Simulation summary

According to rev-vdW-DF2, Pt_Ta defect at a depth of 3.3 Å in N-terminated ε-TaN(101̄1) has a height h of Pt above the top atoms of the bare surface of -2.96 angstrom, an off-site displacement of Pt of 0.47 angstrom, a closest platinum–nitrogen contact distance of 2.12 angstrom, a closest platinum–tantalum contact distance of 2.59 angstrom, a Bader net atomic charge Q(Pt) of -0.23 e and a largest shift in a host atom's position of 0.20 angstrom.